First-principles data

Calculations on RuBiS in P2_1/c with DFT-r2SCAN yield a volume of 19.7 Å³ per atom.

With the study of doping limits (r2SCAN, against HSE06's band edges), we obtain for CdNdAsO in P4/nmm a p-type doping limit above the valence-band top of -0.64 eV and a n-type doping limit below the conduction-band bottom of 0.99 eV.

Calculations on Ta14S29 in P1 with r2SCAN+rVV10 yield a formation energy of -1.14 eV per atom.

Calculations on SrGeO4H2 in Fdd2 with HSE06 with spin-orbit coupling where it matters, over all directions yield an electron effective mass of 0.44 electron masses.